With PBEsol on HSE06 geometries, we obtain for substitutional vanadium in diamond (C) (charge 0, spin 1/2, about D2d symmetry, nucleus: V with 12 C at 1.81 to 2.58 Å, part of the defect and with the most spin) (remark: transition-metal guests' couplings missed their lab check; not a gapped ground state in this method; the orbital term is left out, and may be large) a ⁵¹V anisotropic hyperfine coupling constant b (A_∥ = A_iso + 2b) of -52.0 MHz.
With r2SCAN + T-matrix and Boltzmann transport, we obtain for an As-for-N substitution in β-Si3N4 (6h N site, charge -2, As relaxed off-centre, no free-carrier scattering, 1×10²⁰ cm⁻³, direction-averaged) (remark: this method missed its lab check on dopants that give free carriers; may not be converged in the phonon mesh; this method makes the pure crystal's conductivity far too high) a lattice thermal conductivity at room temperature with defect scattering from the mass difference only of 99.6 W/m-K.